DFT results

Q: What does r²SCAN+rVV10 give for the reaction SiH4(g) + Cl* → H* + SiH3Cl(g) (exchange with a surface group; the two bonds swap partners) at a surface Si atom on Si(001)-2x1:Cl (cell cross-section 2.36 nm² parallel to the surface)?
A: The transition-state interatomic distance of the H–Si bond made in the reaction is 1.62 Å, the transition-state interatomic distance of the Si–Cl bond made in the reaction is 2.46 Å, the R(H-Si) in the transition-state geometry, bond broken is 1.71 Å, the R(Si-Cl) in the transition-state geometry, bond broken is 2.42 Å and the lower bound on ν_imag at the transition state is 319 1/cm.